Simulation summary

Si(100)-(2×1), with one H on each dimer atom, after adding 2.5 HCl per nm², one impact of a neutral 25 eV Ar atom, normal incidence, impact line 0.89 Å from a H atom 0.8 Å below the top and 0.40 Å from a Si atom 2.1 Å below the top, slab at 0 K, at peak force on the projectile by r²SCAN (remark: not checked against measurements; one trajectory, not a mean) => E_pot relative to the resting slab plus the isolated projectile 11.70 eV
amorphous Al2O3 with no surface termination, one impact of a neutral 25 eV Ar atom, normal incidence, impact line 0.79 Å from an O atom 0.6 Å below the top and 0.88 Å from an Al atom 1.2 Å below the top, slab at 0 K, at peak force on the projectile by PBEsol on r2SCAN geometries (remark: not checked against measurements; one trajectory, not a mean; a learned potential made the glass) => E_pot relative to the resting slab plus the isolated projectile 13.12 eV
fluorinated monoclinic HfO2(-111) surface with 18.3 F atoms per nm², one impact of a neutral 50 eV Kr atom, normal incidence, aim point 0.1 Å from the highest-lying Hf, line–atom distances 0.54 Å (F, 1.8 Å above top) and 0.10 Å (Hf, at top), 0 K slab, at the peak of the force on the projectile by RPBE on r2SCAN geometries (remark: not checked against measurements; one trajectory, not a mean) => E_pot relative to the resting slab plus the isolated projectile 20.25 eV
α-cristobalite SiO2 (101) with 4.9 Q3 silanols/nm², after 2.5 HF/nm² was added, one impact of a neutral 50 eV Ar atom, impinging along the normal, aimed 0.1 Å from the highest Si, with the line 0.65 Å from an F atom 0.4 Å over the top and 0.10 Å from an Si atom 1.1 Å under the top, surface at 0 K, at maximum projectile force by PBEsol on r2SCAN geometries (remark: not checked against measurements; one trajectory, not a mean) => E_pot relative to the resting slab plus the isolated projectile 14.37 eV
single free-standing layer of hexagonal BN, one impact of a neutral 25 eV Kr atom, incident along the normal, on a line that passes 0.71 Å from B at the top and 0.73 Å from N at the top, slab at 0 K, at the moment of the greatest force on the projectile by RPBE on r2SCAN geometries (remark: not checked against measurements; one trajectory, not a mean) => E_pot relative to the resting slab plus the isolated projectile 9.34 eV
reconstructed β-Si3N4(0001) surface, free of adsorbates, one impact of a neutral 5 eV Cl atom, normal incidence, impact line 1.78 Å from a N atom 0.8 Å below the top and 0.46 Å from a Si atom 1.9 Å below the top, slab at 0 K, at peak force on the projectile by r²SCAN (remark: not checked against measurements; one trajectory, not a mean) => E_pot relative to the resting slab plus the isolated projectile 2.92 eV
clean TiN(100), one impact of a neutral 5 eV Cl atom, perpendicular impact, aimed 1.08 Å laterally from a surface N at the very top and 1.12 Å from a Ti atom 0.2 Å beneath the top, 0 K slab, at the instant of greatest force on the projectile by r²SCAN (remark: not checked against measurements; one trajectory, not a mean) => E_pot relative to the resting slab plus the isolated projectile 2.62 eV
bare Mo(110), one impact of a neutral 25 eV Cl atom, incident along the normal, aimed at a point 0.1 Å from the highest Mo atom, on a line that passes 0.10 Å from Mo at the top and 1.47 Å from Mo 2.1 Å below the top, slab at 0 K, at the moment of the greatest force on the projectile by r2SCAN+rVV10 on r2SCAN geometries (remark: not checked against measurements; one trajectory, not a mean) => E_pot relative to the resting slab plus the isolated projectile 18.28 eV